First-principles data

Compound	Space group	Functional	Bulk modulus B [GPa]
Ag₃GaIn₂Te₆	C2, #5	SevenNet-0 (machine-learned potential)	35